Q: What does r2SCAN+rVV10 give for the reaction Bi (adatom) + Ge (top layer) → Bi (top layer) + Ge (adatom) (incorporation of an adatom) on clean Si(001)-2×1, with its top layer of Ge (2.36 nm² surface cell)?
A: The mean length of the Bi atom's bonds to the host (as an adatom) is 2.74 Å and the mean length of the Bi atom's bonds to the host (in the top layer) is 2.72 Å.